hexagonal bismuth orthophosphate (space group P3121) by r2SCAN -> main component V_zz of the EFG tensor at Bi -15.9 ×10²¹ V/m², asymmetry parameter η of the Bi EFG tensor 0.81, Bi NQCC (absolute value) 162 MHz, highest NQR transition frequency for Bi 25.5 MHz, main component V_zz of the EFG tensor at P -1.03 ×10²¹ V/m², asymmetry parameter η of the P EFG tensor 0.64
Cs2CaU2O7 (space group I4/mmm) by r2SCAN+U -> 5p-projected electron count per Cs site in the occupied bands 5.9, occupied Cs 5p band center relative to the valence band maximum -8.43 eV, 6d-projected electron count per U site in the occupied bands 1.7, occupied U 6d band center relative to the valence band maximum -4.11 eV, 5f-projected electron count per U site in the occupied bands 2.6, occupied U 5f band center relative to the valence band maximum -1.62 eV
HgSn2Br6 (space group C2/m) by r2SCAN+rVV10 -> effective mass of holes at 18° to the bc-plane normal 0.76 m_e, hole effective mass along the b axis 0.92 m_e, hole effective mass at 18° from the c axis 2.7 m_e
TaP (tantalum monophosphide) (space group I41md) by r2SCAN -> interband contribution to ε_2 at 3 eV 15, interband contribution to ε_2 at 5 eV 14